We ran BEEF-vdW on PtSnO4 (Cmmm) and found that its volume is 12.1 Å³ per atom.
When RhCeP (I41md) is calculated with HSE, the volume is 18.6 Å³ per atom.